Computed values

* gas-phase protolysis Rh(EtCp)(chd) + HCOOH → Rh(HCOO)(chd) + EtCpH, EtCpH: 1-ethylcyclopentadiene, chd: 1,3-cyclohexadiene: ωB97M-V//ωB97X-D3(BJ) Eckart tunneling factor at the highest transition state (100 °C) 3.7, Eckart tunneling factor at the highest transition state (200 °C) 2.3, Eckart tunneling factor at the highest transition state (300 °C) 1.7, Eckart tunneling factor at the highest transition state (400 °C) 1.5
* the gas-phase oxidative addition Rh(acac)(cod) + CH4 → RhH(acac)(CH3)(cod), acac: acetylacetonate, cod: 1,5-cyclooctadiene: ωB97M-V//ωB97X-D3(BJ) Eckart tunneling factor at the highest transition state (100 °C) 1.8, Eckart tunneling factor at the highest transition state (200 °C) 1.4, Eckart tunneling factor at the highest transition state (300 °C) 1.3, Eckart tunneling factor at the highest transition state (400 °C) 1.2
* reaction of Ta(NH<sub>2</sub>)Cl<sub>4</sub> with NH<sub>3</sub> to form Ta(NH<sub>2</sub>)<sub>2</sub>Cl<sub>3</sub> and HCl in the gas phase: ωB97M-V//ωB97X-D3(BJ) Eckart tunneling factor at the highest transition state (100 °C) 1, Eckart tunneling factor at the highest transition state (200 °C) 1, Eckart tunneling factor at the highest transition state (300 °C) 1, Eckart tunneling factor at the highest transition state (400 °C) 1
* ligand swap between CpMo(CO)2(C3H5) and SiCl<sub>4</sub> in the gas phase, forming CpMo(CO)2Cl + SiCl<sub>3</sub>CH<sub>2</sub>CHCH<sub>2</sub>: ωB97M-V//ωB97X-D3(BJ) Eckart tunneling factor at the highest transition state (100 °C) 1, Eckart tunneling factor at the highest transition state (200 °C) 1, Eckart tunneling factor at the highest transition state (300 °C) 1, Eckart tunneling factor at the highest transition state (400 °C) 1
* gas-phase oxidative addition MoCp2 + GeH4 → MoH(GeH3)Cp2: ωB97M-V//ωB97X-D3(BJ) (remark: spin-contaminated) Eckart tunneling factor at the highest transition state (100 °C, singlet path) 1, Eckart tunneling factor at the highest transition state (200 °C, singlet path) 1, Eckart tunneling factor at the highest transition state (300 °C, singlet path) 1, Eckart tunneling factor at the highest transition state (400 °C, singlet path) 1
* gas-phase reaction Hf(CH3O)(MeCp)2(CH3) + SiH(NH2)3 → HfH(MeCp)2(CH3) + Si(NH2)3(OCH3), second reactant: a molecular model of a hydride on nitride; surface modeled: silicon nitride: ωB97M-V//ωB97X-D3(BJ) Eckart tunneling factor at the highest transition state (100 °C) 1, Eckart tunneling factor at the highest transition state (200 °C) 1, Eckart tunneling factor at the highest transition state (300 °C) 1, Eckart tunneling factor at the highest transition state (400 °C) 1
* the gas-phase protolysis NiCp(NO) + HI → NiI(NO) + CpH: ωB97M-V//ωB97X-D3(BJ) (remark: spin-contaminated) Eckart tunneling factor at the highest transition state (100 °C) 1.3, Eckart tunneling factor at the highest transition state (200 °C) 1.2, Eckart tunneling factor at the highest transition state (300 °C) 1.1, Eckart tunneling factor at the highest transition state (400 °C) 1.1
* reaction of WHCl<sub>5</sub> with H<sub>2</sub> to form WH<sub>2</sub>Cl<sub>4</sub> and HCl in the gas phase: ωB97M-V//ωB97X-D3(BJ) Eckart tunneling factor at the highest transition state (100 °C) 1.6, Eckart tunneling factor at the highest transition state (200 °C) 1.3, Eckart tunneling factor at the highest transition state (300 °C) 1.2, Eckart tunneling factor at the highest transition state (400 °C) 1.1
* exchange reaction RuHCl(CO)<sub>3</sub>(g) + SiH<sub>4</sub>(g) → RuH<sub>2</sub>(CO)<sub>3</sub>(g) + SiH<sub>3</sub>Cl(g): ωB97M-V//ωB97X-D3(BJ) Eckart tunneling factor at the highest transition state (100 °C) 1, Eckart tunneling factor at the highest transition state (200 °C) 1, Eckart tunneling factor at the highest transition state (300 °C) 1, Eckart tunneling factor at the highest transition state (400 °C) 1
* Rh(Me-amd)(CO)<sub>2</sub>(g) + CH<sub>3</sub>SH(g) → Rh(CH<sub>3</sub>S)(CO)<sub>2</sub>(g) + HMe-amd(g), HMe-amd: N,N'-dimethylacetamidine, Me-amd: N,N'-dimethylacetamidinate: ωB97M-V//ωB97X-D3(BJ) Eckart tunneling factor at the highest transition state (100 °C) 1, Eckart tunneling factor at the highest transition state (200 °C) 1, Eckart tunneling factor at the highest transition state (300 °C) 1, Eckart tunneling factor at the highest transition state (400 °C) 1
* gas-phase ligand exchange Ir(cod)Cp + AlH3 → IrH(cod) + AlH2Cp, cod: 1,5-cyclooctadiene: ωB97M-V//ωB97X-D3(BJ) Eckart tunneling factor at the highest transition state (100 °C) 1, Eckart tunneling factor at the highest transition state (200 °C) 1, Eckart tunneling factor at the highest transition state (300 °C) 1, Eckart tunneling factor at the highest transition state (400 °C) 1
* gas-phase ligand exchange NiH(tmeda)Cl + BH3 → NiH2(tmeda) + BH2Cl, tmeda: tetramethylethylenediamine: ωB97M-V//ωB97X-D3(BJ) Eckart tunneling factor at the highest transition state (100 °C, triplet path) 1, Eckart tunneling factor at the highest transition state (200 °C, triplet path) 1, Eckart tunneling factor at the highest transition state (300 °C, triplet path) 1, Eckart tunneling factor at the highest transition state (400 °C, triplet path) 1